Computed values

When the (0001) face of ScTiSbO6 (P-31c) (terminated by a half-occupied layer of Sc over 3 O, from the bulk band edges) is calculated with DFT-r2SCAN, the ionization potential is 8.62 eV. We ran r2SCAN+rVV10 on the (01-18) face of MgCdTe2 (R3m) (terminated by MgCdTe2 over MgCdTe2, from the bulk band edges) and found that its ionization potential is 5.77 eV. We ran r2SCAN+rVV10 on the (010) surface of Ag2GeTe3 (Cc) (ending in Te over GeTe, from the bulk band edges) and found that its ionization potential is 5.05 eV. We ran DFT-HSE06 on the (010) face of Ag2SiS3 (Cc) (terminated by S over SiS, from the bulk band edges) and found that its ionization potential is 6.22 eV. We ran r2SCAN+U on the (001) face of Sr2Ti6O13 (C2/m) (terminated by Sr (out of SrTi) over O, from the bulk band edges) and found that its ionization potential is 2.74 eV. When the (11-20) face of Ba3ZnTiWO9 (P63mc) (terminated by 2 O over O, from the bulk band edges) is calculated with DFT-r2SCAN, the ionization potential is 6.21 eV. When the (011) surface of CsReO4 (Pnma) (ending in Cs over O, from the bulk band edges) is calculated with DFT-HSE06, the ionization potential is 7.71 eV. When the (100) surface of Sr2NiWO6 (I4/m) (ending in O over O, from the bulk band edges) is calculated with r2SCAN+U, the ionization potential is 6.47 eV. We ran r2SCAN+U on the (110) face of Co3V2O8 (Cmc21) (terminated by O over a half-occupied layer of O and CoVO, from the bulk band edges) and found that its ionization potential is 7.51 eV. When the (111) face of C7H9BrCuN (C2/c) (terminated by H (out of CH2) over a half-occupied layer of H, HBr (out of H2Br), a half-occupied layer of C2H2, H (out of H2Br), a half-occupied layer of H, CH, 2 H, CH (out of CH2), C, 2 C, CuC, 3 H, C, N and CuCH2Br, from the bulk band edges) is calculated with DFT-HSE06, the ionization potential is 4.96 eV. When the (100) face of Sc4C3 (I-43d) (terminated by a half-occupied layer of C over 2 Sc, from the bulk band edges) is calculated with DFT-HSE06, the ionization potential is 3.19 eV. When the (110) face of Cs2PtCl4 (P4/mmm) (terminated by a half-occupied layer of Cs over Cl, from the bulk band edges) is calculated with r2SCAN+rVV10, the ionization potential is 4.48 eV.